## tetragonal Ti3Te2 (I4/mmm)
HSE12 results
calculated E_g: 0.00 eV

## tetragonal VPtO4 (I41md)
DFT-PBEsol results
remark: not the ground state
magnetic moment per atom: 0.00 μ_B/atom

## orthorhombic MgZn2SSe2 (Imm2)
DFT-PBEsol results
direction-averaged optical dielectric constant: 6.070
static refractive index n(0) averaged over directions: 2.464

## orthorhombic InSi (Cmcm)
DFT-r2SCAN results
mass density: 5.478 g/cm^3
average nearest-neighbor distance: 2.725 Å
unit-cell edge length a: 3.331 Å
unit-cell edge length b: 15.32 Å
c lattice constant: 3.396 Å
avg. NN distance at the Si site (12 neighbors): 2.970 Å

## AlB2-type CaSi2 (P6/mmm)
PBEsol+U results
mean density of states in a window of roughly ±0.2 eV centred on E_F: 0.524 states/eV per atom
mean Fermi velocity ⟨v_F⟩: 6.672 10⁵ m/s

## tetragonal ordered Sr5Mg0.5Cd0.5 (I4/mmm)
DFT-r2SCAN results
mean density of states in a window of roughly ±0.4 eV centred on E_F: 1.108 states/eV per atom
Hill-averaged shear modulus G_H: 6.83 GPa
Young's modulus (Voigt–Reuss–Hill average): 17.61 GPa
elastic stiffness coefficient c11: 22.38 GPa
elastic stiffness coefficient c12: 8.45 GPa
elastic stiffness coefficient c13: 11.96 GPa

## rhombohedral Hf2SnN (R-3m)
DFT-PBEsol results
mean density of states in a window of roughly ±0.2 eV centred on E_F: 0.479 states/eV per atom
mean Fermi velocity ⟨v_F⟩: 5.994 10⁵ m/s
Hill-averaged shear modulus G_H: 47.64 GPa
Young's modulus (Voigt–Reuss–Hill average): 129.6 GPa
elastic stiffness coefficient c11: 250.3 GPa
elastic stiffness coefficient c12: 107.2 GPa

## LiNbO2 (P63/mmc)
GLLB-SC results
calculated E_g: 2.38 eV

## tetragonal ordered Cs2S0.5Se0.5 (P4/mmm)
DFT-HSE06 results
remark: doubtful
harmonic average of the effective mass of holes over crystal directions: 2.140 m_e

## stannite copper cadmium germanium selenide (I-42m), biaxially strained by -3.6% in the (001) plane
GW (G₀W₀@r2SCAN) results
calculated E_g: 0.37 eV
lab value: unstrained Cu2CdGeSe4 (α, stannite type, I-42m): band gap = 1.2 eV

## ZnAl2TiO6 (R3)
LDA+U results
elastic stiffness coefficient c33: 354.0 GPa
elastic stiffness coefficient c44: 94.59 GPa
maximum zone-centre vibrational frequency of the computational cell: 718.1 1/cm
ν_VRH: 0.296
longitudinal acoustic velocity (polycrystalline average): 8.803 km/s
polycrystalline transverse sound velocity: 4.738 km/s

## rhombohedral ordered ZnIn1.5Ga0.5O4 (R-3m)
EV93 results
remark: doubtful
harmonic average of the effective mass of holes over crystal directions: 1.556 m_e

## rhombohedral ordered Ga0.5Al0.5Bi (R3m)
DFT-HSE06 results
remark: doubtful: it includes the strain energy of another functional's geometry
E_form: -0.04 eV per atom

## hexagonal KIF2 (P63/mmc), biaxially strained by +1.5% in the (10-10) plane
HSEsol results
calculated E_g: 2.86 eV

## CsHO (Cmc21)
DFT (LDA) results
calculated E_g: 3.59 eV

## NbRhSi (F-43m)
DFT (LDA) results
harmonic average of the effective mass of holes over crystal directions: 0.376 m_e
Hill-averaged shear modulus G_H: 84.21 GPa
Young's modulus (Voigt–Reuss–Hill average): 223.1 GPa
elastic stiffness coefficient c11: 295.3 GPa
elastic stiffness coefficient c12: 170.4 GPa